Relaxed structures from a DFT study of Fe on C's site in SiC (P63mc)

They can include metastable forms and reference structures, such as a clean host or a free molecule. Learned potentials proposed many of the starting structures, and made any amorphous part.

A periodic cell (C47FeSi48, charge +2, atomic moments summing to 1.9 μB), relaxed in r2SCAN with forces of up to 0.14 eV/Å left:
96
Lattice="0 0 10.0772 9.2335 5.3309 0 0 10.6619 0" pbc="T T T"
Si 4.609 2.661 0.001
Si 3.064 5.332 0.006
Si 1.526 7.987 0.006
Si 4.611 7.98 0.01
Si 7.679 7.992 0.007
Si 6.147 10.65 0.006
Si 9.215 10.668 0.009
Fe 1.177 0.696 1.368
C 1.551 2.68 1.893
C 4.623 2.672 1.89
C 3.072 5.318 1.894
C 6.168 5.342 1.879
C 1.533 7.954 1.901
C 4.599 7.988 1.899
C 7.653 8.016 1.901
C 3.1 10.672 1.889
C 6.138 10.666 1.894
C 9.216 10.653 1.899
C 7.707 13.336 1.879
Si 4.607 4.436 2.532
Si 1.528 4.455 2.543
Si 3.078 7.081 2.537
Si 6.134 7.117 2.539
Si 4.619 9.759 2.542
Si 7.668 9.792 2.538
Si 6.141 12.436 2.532
Si 9.229 12.419 2.539
Si 7.595 4.388 2.552
Si 9.153 7.245 2.646
Si 1.608 9.648 2.63
Si 3.118 12.46 2.578
C 3.063 1.771 4.442
C 1.526 4.442 4.428
C 4.606 4.437 4.416
C 7.693 4.444 4.396
C 3.068 7.096 4.424
C 6.141 7.107 4.426
C 4.608 9.766 4.427
C 7.677 9.774 4.425
C 6.143 12.436 4.415
C 9.223 12.43 4.425
C 9.202 7.127 4.477
C 1.537 9.742 4.468
Si 6.132 5.336 5.04
Si 9.229 5.329 5.042
Si 7.685 13.307 5.039
Si 1.531 2.676 5.066
Si 4.613 2.665 5.053
Si 3.068 5.325 5.053
Si 1.533 7.961 5.071
Si 4.6 7.988 5.054
Si 7.657 8.013 5.075
Si 3.08 10.652 5.062
Si 6.143 10.66 5.053
Si 9.217 10.655 5.055
C 1.523 2.661 6.948
C 4.604 2.659 6.932
C 3.062 5.32 6.936
C 6.137 5.32 6.916
C 9.212 5.319 6.928
C 1.528 7.975 6.942
C 4.602 7.986 6.938
C 7.669 8 6.946
C 3.065 10.652 6.944
C 6.137 10.655 6.936
C 9.216 10.657 6.938
C 7.674 13.318 6.915
Si 7.658 6.221 7.526
Si 1.528 11.542 7.536
Si 9.215 14.183 7.524
Si 6.141 3.547 7.551
Si 3.072 3.55 7.56
Si 1.525 6.202 7.572
Si 4.598 6.209 7.56
Si 3.065 8.868 7.56
Si 6.132 8.883 7.574
Si 9.21 8.886 7.561
Si 4.608 11.548 7.56
Si 7.675 11.541 7.56
C 1.535 0.887 9.445
C 7.637 6.221 9.421
C 9.203 14.161 9.417
C 6.144 3.548 9.45
C 3.079 3.557 9.454
C 1.526 6.213 9.467
C 4.598 6.211 9.458
C 3.068 8.861 9.456
C 6.142 8.877 9.468
C 9.207 8.892 9.456
C 7.676 11.539 9.458
C 4.618 11.551 9.453
Si 9.125 15.925 9.862
Si 1.524 2.737 10.04
Si 3.131 10.615 10.045
Si 6.123 5.32 10.062
Si 7.667 13.305 10.061

A periodic cell (C47FeSi48, charge +2, net moment 2 μB), relaxed in HSE06 with forces of up to 0.18 eV/Å left:
96
Lattice="0 0 10.0772 9.2335 5.3309 0 0 10.6619 0" pbc="T T T"
Si 4.603 2.658 0
Si 3.068 5.319 -0.001
Si 4.606 7.985 0.001
Si 6.14 10.66 -0.001
Si 9.218 10.659 0.001
Fe 0.809 0.467 1.54
C 1.517 2.637 1.894
C 4.612 2.663 1.887
C 3.089 5.301 1.888
C 6.189 5.348 1.874
C 1.549 7.919 1.885
C 4.598 7.997 1.892
C 7.631 8.045 1.884
C 9.225 10.647 1.892
C 3.042 10.659 1.893
C 6.133 10.687 1.888
C 7.726 13.348 1.875
Si 1.539 4.448 2.534
Si 4.642 4.428 2.524
Si 7.768 4.485 2.48
Si 3.099 7.054 2.531
Si 6.129 7.115 2.529
Si 4.621 9.772 2.534
Si 7.659 9.819 2.531
Si 9.227 12.413 2.529
Si 6.155 12.468 2.524
Si 3.09 1.785 2.559
Si 9.126 7.386 2.69
Si 1.725 9.543 2.691
C 3.065 1.771 4.437
C 1.537 4.439 4.421
C 4.617 4.436 4.41
C 7.716 4.455 4.383
C -0.001 7.099 4.417
C 3.077 7.096 4.419
C 6.146 7.112 4.417
C 4.612 9.775 4.421
C 7.683 9.78 4.419
C 6.151 12.443 4.41
C 9.213 7.136 4.495
C 1.553 9.743 4.495
Si 4.619 2.666 5.044
Si 3.082 5.322 5.046
Si 6.152 5.33 5.016
Si 9.227 5.327 5.05
Si 4.609 7.994 5.048
Si 6.15 10.671 5.046
Si 9.226 10.657 5.048
Si 7.693 13.325 5.017
Si 1.548 2.68 5.075
Si 1.54 7.947 5.076
Si 7.651 8.022 5.076
Si 3.095 10.663 5.076
C 4.606 2.659 6.929
C 3.069 5.317 6.931
C 6.139 5.318 6.902
C 9.216 5.322 6.94
C 1.537 7.97 6.941
C 4.604 7.991 6.932
C 7.671 8.007 6.941
C 6.139 10.661 6.931
C 9.222 10.654 6.932
C 7.676 13.319 6.903
C 1.528 2.659 6.954
C 3.066 10.656 6.954
Si 1.531 0.884 7.549
Si 6.144 3.547 7.549
Si 7.647 6.229 7.508
Si 9.219 14.17 7.508
Si 3.076 3.548 7.565
Si 1.532 6.195 7.567
Si 4.604 6.211 7.551
Si 3.071 8.871 7.564
Si 6.131 8.89 7.567
Si 9.217 8.886 7.564
Si 7.681 11.543 7.551
Si 4.611 11.552 7.565
C 6.141 3.546 9.447
C 4.597 6.213 9.45
C 7.625 6.237 9.406
C 7.679 11.537 9.45
C 9.214 14.147 9.406
C 1.516 0.876 9.48
C 3.067 3.545 9.458
C 1.529 6.202 9.46
C 3.065 8.873 9.458
C 6.136 8.885 9.46
C 9.216 8.88 9.458
C 4.603 11.547 9.458
Si 9.124 5.268 9.719
Si 1.522 2.688 10.06
Si 6.12 5.318 10.066
Si 1.539 7.974 10.067
Si 7.675 8.008 10.066
Si 3.088 10.636 10.059
Si 7.665 13.303 10.066

A periodic cell (C47FeSi48, charge +1, net moment 1 μB), relaxed in HSE06 with forces of up to 0.11 eV/Å left:
96
Lattice="0 0 10.0772 9.2335 5.3309 0 0 10.6619 0" pbc="T T T"
Si 4.604 2.667 0.004
Si 3.06 5.327 0.007
Si 1.524 8 0.01
Si 4.604 7.989 0.006
Si 7.672 8.003 -0.001
Si 6.141 10.665 0.007
Si 9.214 10.662 0.008
Fe 0.915 11.091 1.468
C 1.535 2.637 1.892
C 4.621 2.668 1.89
C 3.088 5.305 1.894
C 6.204 5.349 1.871
C 1.552 7.945 1.909
C 4.602 7.996 1.896
C 7.65 8.033 1.894
C 3.059 10.661 1.905
C 6.142 10.686 1.895
C 9.228 10.65 1.897
C 7.736 13.363 1.876
Si 7.834 4.523 2.447
Si 1.536 4.431 2.531
Si 4.651 4.436 2.518
Si 0.001 7.09 2.531
Si 3.092 7.066 2.534
Si 6.14 7.118 2.522
Si 4.615 9.775 2.534
Si 7.67 9.8 2.53
Si 6.169 12.473 2.521
Si 9.15 7.231 2.627
Si 3.091 12.445 2.558
Si 1.668 9.601 2.731
C 1.539 4.437 4.422
C 4.622 4.437 4.405
C 7.731 4.463 4.366
C 0.004 7.101 4.423
C 3.081 7.093 4.425
C 6.149 7.113 4.413
C 4.617 9.776 4.426
C 7.687 9.783 4.419
C 3.07 12.431 4.439
C 6.157 12.448 4.41
C 9.214 7.133 4.473
C 1.57 9.729 4.543
Si 0.006 0.003 5.05
Si 4.62 2.667 5.043
Si 3.084 5.319 5.044
Si 6.163 5.329 5.004
Si 4.613 7.994 5.047
Si 6.154 10.673 5.044
Si 9.23 10.657 5.048
Si 7.699 13.338 5.012
Si 1.539 2.671 5.066
Si 1.547 7.947 5.093
Si 7.667 8.018 5.06
Si 3.099 10.661 5.089
C 4.606 2.663 6.93
C 3.065 5.32 6.933
C 6.134 5.321 6.889
C 9.213 5.329 6.936
C 4.604 7.994 6.934
C 7.669 8.015 6.928
C 6.14 10.666 6.933
C 9.222 10.656 6.935
C 7.678 13.325 6.902
C 1.526 2.66 6.951
C 1.535 7.968 6.957
C 3.07 10.661 6.967
Si 6.146 3.554 7.546
Si 7.641 6.235 7.496
Si 9.218 14.187 7.521
Si 1.524 0.884 7.563
Si 3.072 3.549 7.567
Si 1.528 6.2 7.581
Si 4.602 6.213 7.551
Si 3.068 8.874 7.572
Si 6.134 8.893 7.569
Si 9.215 8.884 7.564
Si 7.681 11.55 7.554
Si 4.611 11.556 7.573
C 6.141 3.554 9.446
C 4.587 6.217 9.45
C 7.588 6.255 9.367
C 9.204 14.18 9.408
C 1.513 0.882 9.474
C 3.064 3.552 9.46
C 1.521 6.217 9.474
C 3.064 8.875 9.464
C 6.134 8.892 9.464
C 9.212 8.883 9.459
C 7.677 11.545 9.453
C 4.603 11.555 9.465
Si 9.071 5.312 9.798
Si 1.517 2.685 10.069
Si 6.115 5.331 10.061
Si 3.086 10.639 10.066
Si 7.673 13.316 10.067

A periodic cell (C47FeSi48, charge -1, net moment 1 μB), relaxed in HSE06 with forces of up to 0.13 eV/Å left:
96
Lattice="0 0 10.0772 9.2335 5.3309 0 0 10.6619 0" pbc="T T T"
Si 1.511 8.015 0.011
Si 7.696 7.963 0.01
Si 8.923 5.151 0.366
Fe 1.355 11.442 1.278
C 4.626 2.67 1.883
C 1.607 2.751 1.893
C 3.055 5.346 1.886
C 6.051 5.34 1.875
C 1.527 7.974 1.9
C 4.605 7.989 1.887
C 7.669 7.996 1.899
C 6.155 10.633 1.886
C 3.186 10.68 1.893
C 9.221 10.656 1.888
C 7.651 13.232 1.876
Si 7.614 4.396 2.302
Si 0.017 1.861 2.53
Si 4.573 4.444 2.517
Si 1.534 4.464 2.515
Si 3.071 7.105 2.523
Si 6.135 7.097 2.516
Si 1.62 9.745 2.531
Si 4.632 9.759 2.515
Si 7.689 9.768 2.524
Si 6.136 12.399 2.517
Si 9.214 12.426 2.517
Si 3.123 1.804 2.561
C 7.716 4.454 4.3
C 3.072 1.774 4.433
C 4.609 4.437 4.411
C 1.535 4.453 4.41
C 3.075 7.107 4.419
C 6.151 7.104 4.41
C 9.224 7.122 4.422
C 1.546 9.757 4.422
C 4.623 9.765 4.41
C 7.692 9.771 4.419
C 6.146 12.434 4.411
C 9.228 12.436 4.41
Si -0.001 -0.001 5.005
Si 1.531 2.675 5.038
Si 4.614 2.664 5.043
Si 3.074 5.331 5.038
Si 6.171 5.322 5
Si 1.533 7.991 5.049
Si 4.616 7.994 5.038
Si 7.688 7.994 5.048
Si 3.082 10.65 5.038
Si 6.154 10.657 5.038
Si 9.231 10.662 5.038
Si 7.694 13.344 5
C 1.531 2.665 6.922
C 4.609 2.661 6.924
C 3.071 5.33 6.921
C 6.16 5.322 6.905
C 9.226 5.326 6.915
C 1.525 7.993 6.938
C 4.613 7.992 6.923
C 7.685 7.986 6.938
C 3.073 10.655 6.922
C 6.151 10.656 6.921
C 9.228 10.66 6.923
C 7.688 13.335 6.905
Si 6.15 3.55 7.549
Si 4.614 6.214 7.545
Si 7.689 11.55 7.545
Si 1.532 0.884 7.579
Si 3.072 3.554 7.555
Si 1.531 6.218 7.565
Si 7.697 6.201 7.581
Si 3.07 8.879 7.555
Si 6.151 8.878 7.565
Si 9.225 8.88 7.555
Si 4.614 11.545 7.555
Si 9.219 14.226 7.581
C 1.658 0.958 9.408
C 6.141 3.545 9.447
C 3.089 3.586 9.443
C 4.588 6.224 9.433
C 3.071 8.868 9.449
C 9.216 8.888 9.448
C 4.65 11.543 9.443
C 7.684 11.523 9.434
C 1.523 6.223 9.458
C 7.641 6.199 9.472
C 6.152 8.869 9.457
C 9.19 14.18 9.473
Si 1.537 2.712 10.029
Si 3.117 10.637 10.03
Si 4.604 2.658 10.07
Si 3.063 5.347 10.075
Si 6.105 5.331 10.067
Si 4.608 7.986 10.074
Si 6.162 10.64 10.075
Si 9.22 10.66 10.075
Si 7.669 13.283 10.068

A periodic cell (C47FeSi48, charge -2), relaxed in HSE06 with forces of up to 0.16 eV/Å left:
96
Lattice="0 0 10.0772 9.2335 5.3309 0 0 10.6619 0" pbc="T T T"
Si 4.603 2.657 0.004
Si 3.066 5.348 0.01
Si 6.117 5.333 0
Si 1.514 8.024 0.021
Si 4.607 7.993 0.005
Si 7.706 7.961 0.021
Si 6.165 10.642 0.01
Si 9.226 10.655 0.006
Si 7.678 13.293 0
Si 8.987 5.189 0.375
Fe 1.385 11.46 1.316
C 1.586 2.771 1.883
C 6.049 5.335 1.883
C 3.055 5.351 1.897
C 1.521 7.975 1.91
C 4.605 7.986 1.895
C 7.667 7.991 1.909
C 6.16 10.629 1.897
C 3.194 10.65 1.884
C 9.22 10.658 1.896
C 7.645 13.234 1.884
C 4.612 13.324 1.893
Si 7.627 4.403 2.304
Si 0.028 1.849 2.534
Si 4.567 4.438 2.522
Si 1.533 4.456 2.512
Si 3.066 7.109 2.529
Si 6.134 7.093 2.52
Si 1.616 9.761 2.534
Si 4.625 9.761 2.512
Si 7.691 9.761 2.529
Si 6.128 12.397 2.523
Si 9.209 12.427 2.521
Si 3.083 1.78 2.551
C 7.713 4.453 4.3
C 3.068 1.771 4.432
C 4.606 4.436 4.419
C 1.535 4.456 4.413
C 3.072 7.108 4.427
C 6.147 7.102 4.418
C 9.218 7.125 4.428
C 1.546 9.751 4.429
C 4.627 9.762 4.413
C 7.693 9.768 4.428
C 6.145 12.432 4.419
C 9.225 12.434 4.418
Si 1.527 2.673 5.038
Si 4.607 2.659 5.045
Si 3.071 5.33 5.045
Si 6.172 5.318 5.005
Si 9.232 5.33 5.001
Si 4.614 7.995 5.044
Si 3.079 10.646 5.038
Si 6.152 10.655 5.045
Si 9.232 10.659 5.044
Si 7.692 13.347 5.005
Si 1.531 7.992 5.057
Si 7.687 7.99 5.056
C 1.527 2.665 6.917
C 4.608 2.66 6.929
C 3.07 5.326 6.93
C 6.158 5.321 6.912
C 9.22 5.323 6.9
C 1.522 7.989 6.946
C 4.612 7.992 6.93
C 7.68 7.984 6.945
C 3.072 10.651 6.917
C 6.149 10.657 6.93
C 9.227 10.659 6.931
C 7.688 13.334 6.912
Si 3.067 3.544 7.567
Si 6.149 3.55 7.559
Si 1.531 6.216 7.576
Si 4.613 6.213 7.552
Si 7.704 6.197 7.588
Si 3.066 8.882 7.562
Si 6.15 8.879 7.575
Si 9.226 8.875 7.562
Si 1.525 11.541 7.588
Si 4.604 11.544 7.568
Si 7.688 11.55 7.553
Si 9.22 14.234 7.588
C 1.677 0.968 9.365
C 4.593 6.227 9.44
C 7.69 11.526 9.441
C 6.145 3.547 9.457
C 3.096 3.592 9.454
C 1.526 6.227 9.467
C 7.655 6.198 9.48
C 3.071 8.873 9.451
C 6.156 8.869 9.466
C 9.22 8.885 9.451
C 4.66 11.546 9.454
C 9.195 14.193 9.48
Si 1.55 2.687 10.031
Si 3.102 10.661 10.031

A periodic cell (C47FeSi48, charge +4), relaxed in HSE06 with forces of up to 0.16 eV/Å left:
96
Lattice="0 0 10.0772 9.2335 5.3309 0 0 10.6619 0" pbc="T T T"
Si 4.614 2.666 0
Si 3.063 5.347 0.002
Si 4.62 7.975 0.007
Si 6.16 10.643 0.002
Si 9.215 10.678 0.006
Fe 1.351 0.78 1.231
C 1.575 2.647 1.885
C 4.636 2.679 1.893
C 3.056 5.317 1.893
C 6.152 5.344 1.879
C 1.519 7.983 1.89
C 4.595 7.99 1.898
C 7.671 7.989 1.89
C 9.215 10.647 1.897
C 3.079 10.707 1.885
C 6.13 10.654 1.893
C 7.701 13.32 1.88
Si 4.583 4.441 2.545
Si 3.071 7.09 2.545
Si 6.135 7.114 2.548
Si 7.674 9.779 2.545
Si 6.135 12.414 2.545
Si 9.227 12.42 2.549
Si 3.167 1.83 2.605
Si 7.434 4.294 2.623
Si 1.515 4.47 2.572
Si 9.174 7.228 2.613
Si 1.611 9.664 2.614
Si 4.627 9.742 2.572
C 3.072 1.776 4.449
C 1.521 4.436 4.437
C 4.6 4.437 4.423
C 7.674 4.433 4.418
C 3.063 7.099 4.425
C 6.138 7.105 4.426
C 9.212 7.11 4.439
C 1.529 9.757 4.44
C 4.6 9.764 4.437
C 7.677 9.768 4.425
C 6.141 12.43 4.423
C 9.221 12.428 4.426
Si 9.218 5.324 5.033
Si 1.534 2.669 5.064
Si 4.62 2.669 5.068
Si 3.064 5.327 5.059
Si 6.116 5.343 5.058
Si 1.527 7.962 5.065
Si 4.598 7.985 5.06
Si 7.658 8.006 5.064
Si 3.077 10.659 5.064
Si 6.144 10.655 5.059
Si 9.212 10.654 5.06
Si 7.683 13.29 5.058
C 4.605 2.661 6.94
C 3.059 5.324 6.937
C 6.132 5.32 6.929
C 9.204 5.316 6.922
C 1.525 7.983 6.94
C 4.602 7.986 6.939
C 7.674 7.994 6.94
C 6.139 10.652 6.937
C 9.215 10.657 6.939
C 7.672 13.315 6.93
C 1.521 2.66 6.952
C 3.063 10.652 6.952
Si 1.514 0.876 7.502
Si 7.653 6.22 7.522
Si 9.212 14.182 7.522
Si 6.14 3.547 7.557
Si 3.076 3.556 7.551
Si 1.522 6.205 7.568
Si 4.593 6.213 7.563
Si 3.067 8.863 7.552
Si 6.133 8.88 7.568
Si 9.208 8.889 7.552
Si 7.676 11.536 7.563
Si 4.616 11.55 7.551
C 3.09 3.568 9.448
C 7.638 6.218 9.434
C 4.634 11.557 9.448
C 9.202 14.17 9.435
C 1.519 0.879 9.465
C 6.141 3.547 9.454
C 1.523 6.22 9.466
C 4.599 6.212 9.461
C 3.073 8.857 9.451
C 6.147 8.874 9.466
C 9.206 8.897 9.45
C 7.677 11.541 9.461
Si 9.105 5.259 9.858
Si 1.534 2.818 10.04
Si 3.207 10.584 10.04
Si 6.115 5.312 10.058
Si 1.528 7.988 10.074
Si 7.68 7.994 10.075
Si 7.656 13.304 10.059

A periodic cell (C47FeSi48, charge -4), relaxed in HSE06 with forces of up to 0.15 eV/Å left:
96
Lattice="0 0 10.0772 9.2335 5.3309 0 0 10.6619 0" pbc="T T T"
Si 0.005 5.327 0.01
Si 6.181 5.324 0.043
Si 3.084 5.351 0.018
Si 1.525 8.031 0.02
Si 4.617 7.994 0.015
Si 7.715 7.964 0.016
Si 6.171 10.653 0.016
Si 4.62 13.328 0.007
Si 7.694 13.32 0.02
Si 8.949 15.827 0.318
Fe 1.379 11.431 1.294
C 4.626 2.693 1.892
C 1.605 2.766 1.887
C 0.001 5.313 1.897
C 6.163 5.331 1.927
C 3.089 5.358 1.903
C 1.514 7.957 1.891
C 4.619 7.986 1.897
C 7.675 8.007 1.906
C 6.145 10.625 1.902
C 3.214 10.708 1.85
C 7.644 13.191 1.879
Si 7.868 14.999 2.372
Si 0.036 1.845 2.518
Si 1.555 4.454 2.506
Si 4.633 4.462 2.523
Si 3.063 7.132 2.512
Si 6.153 7.085 2.523
Si 1.098 9.734 2.55
Si 4.571 9.768 2.5
Si 7.692 9.766 2.519
Si 3.106 12.431 2.524
Si 6.126 12.397 2.51
Si 9.21 12.432 2.512
C 3.062 1.769 4.418
C 4.593 4.436 4.422
C 7.649 4.431 4.411
C 1.529 4.455 4.412
C 3.067 7.112 4.418
C 6.144 7.101 4.427
C 9.207 7.115 4.429
C 1.506 9.757 4.443
C 4.614 9.756 4.412
C 7.687 9.772 4.419
C 6.128 12.422 4.415
C 9.212 12.435 4.415
Si 1.52 2.666 5.026
Si 4.597 2.657 5.037
Si 3.067 5.335 5.039
Si 6.148 5.311 5.038
Si 9.194 5.312 5.03
Si 1.521 8.004 5.04
Si 4.609 7.993 5.042
Si 7.685 7.995 5.046
Si 3.051 10.636 5.007
Si 6.138 10.65 5.036
Si 9.225 10.666 5.037
Si 7.667 13.343 5.023
C 1.528 2.668 6.91
C 4.608 2.664 6.922
C 3.071 5.332 6.93
C 6.141 5.331 6.934
C 9.212 5.328 6.92
C 1.529 7.986 6.929
C 4.61 7.99 6.935
C 7.682 7.997 6.93
C 3.073 10.649 6.901
C 6.149 10.654 6.924
C 9.228 10.66 6.927
C 7.681 13.317 6.923
Si 3.069 3.547 7.569
Si 6.152 3.554 7.568
Si 1.533 6.221 7.575
Si 4.615 6.215 7.581
Si 7.693 6.212 7.58
Si 3.066 8.888 7.562
Si 6.151 8.879 7.576
Si 9.229 8.876 7.558
Si 1.532 11.541 7.584
Si 4.604 11.547 7.559
Si 7.688 11.545 7.567
Si 9.223 14.221 7.574
C 1.727 11.644 9.346
C 0 3.557 9.447
C 7.655 6.229 9.434
C 7.703 11.527 9.449
C 4.681 11.561 9.435
C 9.217 14.166 9.432
C 3.104 3.597 9.455
C 1.543 6.224 9.463
C 4.62 6.222 9.47
C 3.087 8.881 9.45
C 6.162 8.877 9.466
C 6.158 14.215 9.458
Si 1.556 2.674 10.038
Si 3.13 10.673 10.058

A periodic cell (C47FeSi48, charge +4, net moment 2 μB), relaxed in HSE06 with forces of up to 0.14 eV/Å left:
96
Lattice="0 0 10.0772 9.2335 5.3309 0 0 10.6619 0" pbc="T T T"
Si 3.071 5.337 0.003
Si 4.618 7.98 0.007
Si 6.157 10.652 0.004
Si 9.219 10.671 0.007
Fe 1.207 0.696 1.39
C 1.532 2.661 1.889
C 4.624 2.67 1.887
C 3.07 5.307 1.887
C 6.166 5.342 1.876
C 1.534 7.936 1.889
C 4.596 7.983 1.894
C 7.64 8.022 1.889
C 3.07 10.658 1.889
C 6.129 10.667 1.887
C 9.212 10.65 1.894
C 7.708 13.332 1.877
Si 4.608 4.438 2.529
Si 1.523 4.465 2.539
Si 3.085 7.065 2.532
Si 6.129 7.114 2.536
Si 4.628 9.748 2.539
Si 7.661 9.801 2.533
Si 6.146 12.434 2.529
Si 9.225 12.413 2.537
Si 3.141 1.814 2.586
Si 7.56 4.365 2.567
Si 9.127 7.304 2.654
Si 1.656 9.583 2.654
C 3.07 1.773 4.441
C 1.526 4.434 4.42
C 4.608 4.434 4.41
C 7.689 4.44 4.399
C 3.068 7.094 4.417
C 6.141 7.106 4.419
C 4.602 9.768 4.42
C 7.677 9.773 4.418
C 6.144 12.436 4.41
C 9.223 12.428 4.419
C 9.206 7.121 4.468
C 1.536 9.744 4.468
Si 3.065 5.321 5.047
Si 6.127 5.335 5.041
Si 9.221 5.324 5.038
Si 4.597 7.986 5.049
Si 6.139 10.658 5.046
Si 9.213 10.651 5.049
Si 7.682 13.302 5.041
Si 1.534 2.673 5.067
Si 4.614 2.665 5.056
Si 1.529 7.951 5.071
Si 7.649 8.012 5.071
Si 3.081 10.655 5.067
C 1.528 2.662 6.947
C 3.068 5.322 6.927
C 6.139 5.321 6.915
C 9.213 5.319 6.923
C 1.535 7.974 6.939
C 4.608 7.989 6.929
C 7.673 8.003 6.939
C 3.07 10.653 6.948
C 6.144 10.656 6.927
C 9.223 10.657 6.929
C 4.611 13.323 6.93
C 7.678 13.317 6.915
Si 1.52 0.878 7.53
Si 7.653 6.222 7.523
Si 9.214 14.179 7.523
Si 6.138 3.545 7.559
Si 3.072 3.551 7.561
Si 1.521 6.199 7.576
Si 4.594 6.21 7.564
Si 3.064 8.861 7.561
Si 6.128 8.881 7.575
Si 9.206 8.886 7.561
Si 4.611 11.547 7.56
Si 7.674 11.537 7.565
C 6.144 3.548 9.45
C 3.082 3.56 9.45
C 7.642 6.226 9.422
C 4.624 11.551 9.45
C 9.213 14.167 9.422
C 1.537 0.888 9.453
C 1.526 6.211 9.463
C 4.602 6.211 9.454
C 3.074 8.861 9.451
C 6.142 8.878 9.463
C 9.21 8.893 9.451
C 7.679 11.542 9.455
Si 9.133 5.273 9.82
Si 1.534 2.748 10.019
Si 3.147 10.616 10.019
Si 4.614 2.664 10.076
Si 6.128 5.321 10.062
Si 1.536 7.983 10.075
Si 7.681 8 10.076
Si 7.671 13.308 10.063

A periodic cell (C47FeSi48, charge +3, net moment 3 μB), relaxed in DD-RSH-CAM:
96
Lattice="0 0 10.0772 9.2335 5.3309 0 0 10.6619 0" pbc="T T T"
Si 1.553 2.677 0.001
Si 0.01 5.334 0.011
Si 3.074 5.326 0.006
Si 4.615 7.99 0.005
Si 6.157 10.657 0.006
Si 4.614 13.309 0.009
Si 7.689 13.303 0
Fe 8.106 5.978 1.426
C 1.594 2.703 1.897
C 0.009 5.317 1.901
C 6.162 5.322 1.901
C 3.091 5.35 1.895
C 1.508 8.001 1.884
C 4.603 7.998 1.895
C 7.7 7.985 1.901
C 6.143 10.624 1.895
C 3.055 10.674 1.884
C 4.63 13.317 1.9
C 7.684 13.255 1.896
Si 4.6 4.421 2.549
Si 1.566 4.481 2.543
Si 3.077 7.11 2.54
Si 4.611 9.762 2.54
Si 7.697 9.789 2.549
Si 3.098 12.444 2.548
Si 6.132 12.387 2.545
Si 9.231 12.408 2.547
Si 6.094 7.136 2.59
Si 1.617 9.722 2.559
Si 0.11 2.021 2.691
Si 7.536 14.881 2.689
C 1.548 4.443 4.429
C 4.62 4.437 4.431
C 3.078 7.106 4.422
C 6.155 7.101 4.45
C 1.526 9.775 4.411
C 4.613 9.763 4.422
C 7.695 9.763 4.432
C 3.083 12.438 4.431
C 6.155 12.421 4.431
C 9.232 12.426 4.43
C 0.017 1.796 4.493
C 7.682 15.072 4.491
Si 1.538 7.976 5.044
Si 3.091 10.665 5.043
Si 1.579 2.686 5.086
Si 0.006 5.32 5.058
Si 3.084 5.332 5.057
Si 6.136 5.327 5.082
Si 4.606 7.996 5.064
Si 7.682 8.006 5.082
Si 6.152 10.648 5.057
Si 0.003 10.656 5.055
Si 4.625 13.319 5.059
Si 7.693 13.275 5.085
C 0.006 5.322 6.94
C 3.085 5.324 6.94
C 1.55 7.985 6.923
C 4.616 7.989 6.942
C 6.16 10.649 6.939
C 0.013 10.65 6.945
C 3.09 10.65 6.921
C 4.625 13.317 6.941
C 7.695 13.301 6.95
C 1.557 2.673 6.951
C 6.159 5.319 6.96
C 7.699 7.992 6.96
Si 7.696 6.214 7.533
Si 0.01 8.841 7.522
Si 1.58 11.559 7.522
Si 0.016 3.556 7.565
Si 3.099 3.554 7.575
Si 1.548 6.207 7.563
Si 4.612 6.217 7.563
Si 3.082 8.879 7.56
Si 6.148 8.882 7.564
Si 4.628 11.54 7.563
Si 7.699 11.526 7.574
Si 6.159 14.193 7.565
C 0.014 8.824 9.427
C 1.597 11.566 9.427
C 0.018 3.557 9.462
C 3.091 3.552 9.469
C 1.546 6.21 9.461
C 4.609 6.219 9.459
C 7.699 6.212 9.461
C 3.083 8.877 9.459
C 6.147 8.883 9.459
C 4.628 11.541 9.462
C 7.7 11.535 9.469
C 6.159 14.192 9.461
Si 0.103 10.598 9.751
Si 6.093 5.285 10.029
Si 7.697 8.065 10.029
Si 1.56 7.973 10.07
Si 3.105 10.647 10.069
